Computed values

| compound | space group | functional | result |
|---|---|---|---|
| AuBa₄Se₃ | Pm3̄m | r²SCAN+rVV10 | average atomic basin volume of barium from Bader analysis 28.8 Å3; average atomic basin volume of gold from Bader analysis 44.1 Å3; average atomic basin volume of selenium from Bader analysis 43.4 Å3 |
| Ba7Fe6S14 | C2/c | r²SCAN+rVV10 | average atomic basin volume of barium from Bader analysis 26.9 Å3; average atomic basin volume of iron from Bader analysis 12.1 Å3; average atomic basin volume of sulfur from Bader analysis 30.2 Å3 |
| Ac2CoScO6 | C2/m | r²SCAN+U | average atomic basin volume of cobalt from Bader analysis 7.1 Å3; average atomic basin volume of scandium from Bader analysis 7.7 Å3; average atomic basin volume of actinium from Bader analysis 19.9 Å3; average atomic basin volume of oxygen from Bader analysis 11.8 Å3 |
| NiO₄VZn | Imma | r²SCAN+U | average atomic basin volume of zinc from Bader analysis 10.6 Å3; average atomic basin volume of nickel from Bader analysis 8.6 Å3; average atomic basin volume of vanadium from Bader analysis 6.8 Å3; average atomic basin volume of oxygen from Bader analysis 11.7 Å3 |
| Rb2SrCd2O4 | C2/m | r²SCAN | average atomic basin volume of rubidium from Bader analysis 27.0 Å3; average atomic basin volume of strontium from Bader analysis 17.0 Å3; average atomic basin volume of cadmium from Bader analysis 20.9 Å3; average atomic basin volume of oxygen from Bader analysis 16.6 Å3 |
| TaNbCAs | P-3m1 | r²SCAN | average atomic basin volume of tantalum from Bader analysis 12.5 Å3; average atomic basin volume of niobium from Bader analysis 12.5 Å3; average atomic basin volume of carbon from Bader analysis 11.9 Å3; average atomic basin volume of arsenic from Bader analysis 20.3 Å3 |
| LiNd₂Si₂ | P4/mbm | r²SCAN | average atomic basin volume of lithium from Bader analysis 4.2 Å3; average atomic basin volume of neodymium from Bader analysis 25.2 Å3; average atomic basin volume of silicon from Bader analysis 32.3 Å3 |
| CoMnO₆Ru | P4₂nm | r²SCAN+U | average atomic basin volume of cobalt from Bader analysis 7.1 Å3; average atomic basin volume of manganese from Bader analysis 6.7 Å3; average atomic basin volume of ruthenium from Bader analysis 9.7 Å3; average atomic basin volume of oxygen from Bader analysis 10.3 Å3 |
| Ag₂AlLa | P6₃/mmc | r²SCAN | average atomic basin volume of lanthanum from Bader analysis 23.9 Å3; average atomic basin volume of silver from Bader analysis 25.3 Å3; average atomic basin volume of aluminum from Bader analysis 17.5 Å3 |
| C₁₄H₂₄Ag₂F₄O₄S₄ | P1̄ | r²SCAN+rVV10 | average atomic basin volume of silver from Bader analysis 21.1 Å3; average atomic basin volume of hydrogen from Bader analysis 6.2 Å3; average atomic basin volume of carbon from Bader analysis 7.9 Å3; average atomic basin volume of oxygen from Bader analysis 16.7 Å3; average atomic basin volume of sulfur from Bader analysis 21.9 Å3; average atomic basin volume of fluorine from Bader analysis 14.8 Å3 |
| ordered Sr₀.₅Ca₀.₅Al | Amm2 | r²SCAN | average atomic basin volume of strontium from Bader analysis 23.2 Å3; average atomic basin volume of calcium from Bader analysis 18.1 Å3; average atomic basin volume of aluminum from Bader analysis 42.1 Å3 |
| Hf2TiNi2 | P4/mbm | r²SCAN | average atomic basin volume of hafnium from Bader analysis 14.9 Å3; average atomic basin volume of titanium from Bader analysis 14.2 Å3; average atomic basin volume of nickel from Bader analysis 18.7 Å3 |
| La8GaBi5 | I-4 | r²SCAN+rVV10 | average atomic basin volume of lanthanum from Bader analysis 26.6 Å3; average atomic basin volume of gallium from Bader analysis 36.9 Å3; average atomic basin volume of bismuth from Bader analysis 43.9 Å3 |
| Cl₅NaNp | C2/c | r²SCAN+U | average atomic basin volume of sodium from Bader analysis 10.4 Å3; average atomic basin volume of neptunium from Bader analysis 18.6 Å3; average atomic basin volume of chlorine from Bader analysis 35.6 Å3 |
| Ag₄F₇K | Cm | r²SCAN | average atomic basin volume of potassium from Bader analysis 17.4 Å3; average atomic basin volume of silver from Bader analysis 16.8 Å3; average atomic basin volume of fluorine from Bader analysis 13.3 Å3 |
| AuSrZn | P6̄m2 | r²SCAN | average atomic basin volume of strontium from Bader analysis 19.9 Å3; average atomic basin volume of gold from Bader analysis 33.4 Å3; average atomic basin volume of zinc from Bader analysis 22.1 Å3 |
| C₆H₁₂MgO₁₄P₂ | P1̄ | r²SCAN+rVV10 | average atomic basin volume of magnesium from Bader analysis 4.6 Å3; average atomic basin volume of hydrogen from Bader analysis 2.8 Å3; average atomic basin volume of carbon from Bader analysis 8.6 Å3; average atomic basin volume of phosphorus from Bader analysis 2.8 Å3; average atomic basin volume of oxygen from Bader analysis 15.6 Å3 |
| Sn₆SrY | P4/mmm | r²SCAN | average atomic basin volume of strontium from Bader analysis 18.6 Å3; average atomic basin volume of yttrium from Bader analysis 17.4 Å3; average atomic basin volume of tin from Bader analysis 30.1 Å3 |
| Cu₂La₅Pd₅ | C2/m | r²SCAN | average atomic basin volume of lanthanum from Bader analysis 22.8 Å3; average atomic basin volume of palladium from Bader analysis 26.4 Å3; average atomic basin volume of copper from Bader analysis 17.9 Å3 |
| NbRu₄Zr₅ | P4/mmm | r²SCAN | average atomic basin volume of zirconium from Bader analysis 13.8 Å3; average atomic basin volume of niobium from Bader analysis 22.6 Å3; average atomic basin volume of ruthenium from Bader analysis 21.9 Å3 |
| C₁₀H₁₂Br₆N₄O | Fdd2 | r²SCAN+rVV10 | average atomic basin volume of carbon from Bader analysis 9.7 Å3; average atomic basin volume of hydrogen from Bader analysis 4.1 Å3; average atomic basin volume of oxygen from Bader analysis 20.2 Å3; average atomic basin volume of nitrogen from Bader analysis 14.7 Å3; average atomic basin volume of bromine from Bader analysis 36.9 Å3 |
| AsBr₆K₂Li | R3̄ | r²SCAN+rVV10 | average atomic basin volume of potassium from Bader analysis 22.7 Å3; average atomic basin volume of lithium from Bader analysis 3.9 Å3; average atomic basin volume of arsenic from Bader analysis 15.5 Å3; average atomic basin volume of bromine from Bader analysis 37.5 Å3 |
| Zr3FeZn2 | P4/mmm | r²SCAN | average atomic basin volume of zirconium from Bader analysis 16.0 Å3; average atomic basin volume of iron from Bader analysis 19.1 Å3; average atomic basin volume of zinc from Bader analysis 19.9 Å3 |
| Co₃Mg₃Si₈ | F4̄3m | r²SCAN | average atomic basin volume of magnesium from Bader analysis 6.3 Å3; average atomic basin volume of cobalt from Bader analysis 15.1 Å3; average atomic basin volume of silicon from Bader analysis 16.8 Å3 |